DFT results

compound; space group; case; theory; computed band gap [eV]
Li6UO6; R-3m; +3% biaxial strain in the (0001) plane, other dimensions held; TASK; 2.61
Zn2CaO3; #71; at 20 GPa; B3LYP; 3.72
C4H10N2Se4; #14; -; sX-LDA; 0.00
VMnSe3; #11; +0.75% biaxial strain in the (001) plane; HSE06; 0.00